Computed values

We ran ωB97M-V//ωB97X-D3(BJ) on the formation of Al(SiCl2F)F2 from AlF3 and SiCl2 via gas-phase insertion and found that its Δ_rH(298 K) is -97.0 kJ mol⁻¹, its ΔG_r at 1 bar and 100 °C is -43.0 kJ mol⁻¹, its ΔG_r at 1 bar and 200 °C is -27.6 kJ mol⁻¹, its ΔG_r at 1 bar and 300 °C is -12.2 kJ mol⁻¹ and its ΔG_r at 1 bar and 400 °C is 3.1 kJ mol⁻¹. We ran r2SCAN meta-GGA on the Σ5 (310)[001] symmetric tilt grain boundary in rock-salt TaC and found that its min. C-C interatomic distance, d_min is 3.05 angstrom, its shortest C-Ta contact is 2.06 angstrom and its min. Ta-Ta interatomic distance, d_min is 3.05 angstrom.